First-principles data

zinc-blende GaP (F-43m), Ge on P's site, in its lowest form at each charge
functional: DD-r2SCAN
remark: not checked against measurements
acceptor ionization energy (0/-): 0.29 eV
pressure coefficient of the (0/-1) transition level relative to the valence band maximum: -3 meV/GPa
d[E_C − ε(0/-1)]/dP: -14 meV/GPa
expt.: GaP (zincblende, F-43m): defect level above the valence band = 0.265 eV (for Ge, shallow acceptor, P site)

β-Si3N4(0001) surface with 6.0 NH2 and 6.0 NH groups per nm², surface N atom (bonded to 2 H, and to S of the adsorbate; 1.5 Å above the adsorbate-free surface's top heavy atom) beside reacted atomic S (turned into H2NS (with NH2 from the slab, on Si)), surface coverage 0.67 nm⁻²
functional: r2SCAN ΔSCF on r2SCAN+rVV10 geometries
remark: its lab check passed, but had no case like this; other products may be lower
BE(N 1s) relative to E_vac of the surface prior to adsorption (single-line experimental calibration): 403.39 eV
N 1s binding energy shift relative to the substrate peak: 2.97 eV
ΔBE_initial(N 1s) vs. substrate peak: 2.25 eV
final-state contribution to the N 1s core-level shift relative to the substrate peak: 0.72 eV

perovskite-phase SrSnO3, (001)-oriented film under 0% biaxial strain, Pnma phase
functional: HSE06 on r2SCAN+rVV10 geometries
remark: not checked against measurements
calculated band-gap energy: 3.6 eV

InGaZnO4 in the amorphous phase, Ga atom (neighbours O at 1.84, 1.85, 1.87 and 1.93 Å; nearest metal Ga at 2.72 Å; 4.49 Å from the defect) at an O vacancy (charge +1; the missing O was bonded to 1 In and 2 Ga; nearest metals Ga at 2.2 Å, In at 2.3 Å, Ga at 2.9 Å, In at 2.9 Å and Zn at 3.6 Å)
functional: LAK on r2SCAN geometries
remark: not checked against measurements; a learned potential made the glass; the isotropic part lacks core polarization; this form is never the stable one in HSE06
⁶⁹Ga Fermi-contact hyperfine constant: 68.7 MHz
principal ⁶⁹Ga hyperfine coupling constant of smallest magnitude: 64.9 MHz
intermediate-magnitude ⁶⁹Ga A-tensor principal component: 65.3 MHz
⁶⁹Ga hyperfine tensor eigenvalue of greatest magnitude: 75.9 MHz